DFT results

compound & case & functional & remark & Si 2p3/2 binding energy (referenced to the vacuum level of the adsorbate-free surface, calibrated to one measured line) [eV] & Si 2p3/2 relative binding energy (substrate line set to zero) [eV] \\
\hline
α-quartz SiO$_{2}$(10$\bar{1}$0) bearing 7.6 vicinal Si-OH per nm² & surface Si atom (bonded to 3 O, and to O of the adsorbate; 1.4 Å below the adsorbate-free surface's top heavy atom) beside reacted atomic O (turned into HO2 (with OH from the slab, on Si)), coverage 0.76 per nm² & HSE06 ΔSCF on r2SCAN+rVV10 geometries & its lab check passed, but had no case like this; other products may be lower & 108.93 & 0.10 \\